PBEsol+DMFT run on NNi8 [Fm-3m], substitutional iron on the nickel site (FeNi) (13-fold site), 1 in 32 finished: maximum PM-phase persistent d-shell moment = 2.209 μ_B, maximum equal-time d-shell moment = 2.560 μ_B